| Compound | Space group | Theory | Single-crystal elastic constant C11 [GPa] | Single-crystal elastic constant C12 [GPa] | Single-crystal elastic constant C13 [GPa] | Single-crystal elastic constant C22 [GPa] | Single-crystal elastic constant C23 [GPa] | Single-crystal elastic constant C33 [GPa] |
|---|---|---|---|---|---|---|---|---|
| NaAuBr4·2H2O | Pnma | r2SCAN+rVV10 | 31.5 | 9.4 | 15.2 | 24.1 | 10.8 | 40.1 |